DFT results

[r2SCAN+D4] GeSiSe3 (C2/m): modulus of elasticity in shear = 16 GPa, Young's modulus (Y) = 38 GPa
[r²SCAN] A15 SnTa3: modulus of elasticity in shear = 39 GPa, Young's modulus (Y) = 110 GPa
[r²SCAN] V2Ru3Si (Cmmm): modulus of elasticity in shear = 126 GPa, Young's modulus (Y) = 326 GPa
[r²SCAN] Ru2CrSi (Fm-3m): modulus of elasticity in shear = 166 GPa, Young's modulus (Y) = 414 GPa
[r²SCAN] Na2GaBO4 (I-4), no spin: modulus of elasticity in shear = 51.6 GPa, Young's modulus (Y) = 134 GPa
[r²SCAN] Ga3IrSr (Cmcm, no. 63): modulus of elasticity in shear = 39 GPa, Young's modulus (Y) = 99 GPa
[r²SCAN] Li3Sc5Te8 (R-3m): modulus of elasticity in shear = 31 GPa, Young's modulus (Y) = 76 GPa
[r2SCAN+rVV10] Y5As2Se (Pnma, no. 62): modulus of elasticity in shear = 35 GPa, Young's modulus (Y) = 91 GPa